Calculated properties

aqueous GeH(SiH₃)₂-OH + HF + H₃O⁺ reaction (Ge–O cleavage, SiGe cluster model), reactants plus 3 explicit H2O, preformed etchant complex conc. 1 M, associative mechanism
functional: ωB97M-V/SMD//B3LYP-D4
remark: this method missed its lab check
ΔE_elec of TS1 (Ge–F formation, H transfer) vs. separated reactants: -42.6 kJ/mol
relative electronic energy of the adduct intermediate (separated reactants set to zero): -60.9 kJ/mol
product complex (PC) electronic energy relative to infinitely separated reactants: -62.0 kJ/mol